[PET-OMAD-S (machine-learned potential)] Zr4Ta4Ag3Au (space group I4mm): transverse sound velocity v_t of the polycrystalline aggregate = 1.997 km/s, Debye characteristic temperature from elastic data = 251.8 K
[r2SCAN+D4] KLaTe2 (space group R-3m): lowest Γ-point phonon frequency excluding acoustic modes (imaginary reported as negative) = 87.67 cm⁻¹, mean electronic dielectric constant ε_∞ = 5.623, long-wavelength refractive index n_∞ averaged over polarisation directions = 2.371, birefringence (n_e − n_o) = -0.351
[DFT (PBEsol)] B5N3PAs (space group Imm2, no. 44): calculated band gap = 0.17 eV
[vdW-DF3-opt2] TiAl3-type Pd3In (space group I4/mmm, no. 139): DOS within ~0.2 eV of E_F = 0.416 states/eV per atom, mean Fermi velocity ⟨v_F⟩ = 6.324 10⁵ m/s
[DFT (PBEsol)] AuZn5 (space group P-62m, no. 189), under 2.5 GPa: DOS within ~0.2 eV of E_F = 0.167 states/eV per atom
[hybrid DFT (HSE06)] MgS (space group R3m, no. 160): calculated band gap = 4.53 eV
[DFT (PBEsol)] Ru4AlGe3 (space group Im-3m, no. 229): DOS within ~0.4 eV of E_F = 0.346 states/eV per atom, G_VRH = 95.84 GPa, Young's modulus (Voigt–Reuss–Hill average) = 253.5 GPa, ω_max(Γ) of the simulation cell = 322.1 cm⁻¹, mixing enthalpy with respect to Pm-3m RuAl and Pm-3m RuGe = -24.94 meV/atom, polycrystalline Poisson's ratio ν (Hill average) = 0.323
[hybrid DFT (HSE06)] LaTiNO2 (space group I212121): calculated E_g^dir = 2.342 eV
[hybrid DFT (HSE06)] Ge3S4Se2 (space group P3m1, no. 156): calculated E_g^dir = 1.327 eV
[r2SCAN+SOC] CaZn2GaAl (space group I-4m2, no. 119): volume per atom = 18.8 Å3/atom
[DFT (r2SCAN)] TiNb3C2P2 (space group P3m1, no. 156) (remark: without LO-TO splitting): ω_max(Γ) = 611 cm⁻¹
[DFT (r2SCAN)] In3AlP4 (space group Pm) (remark: without LO-TO splitting): ω_max(Γ) = 413 cm⁻¹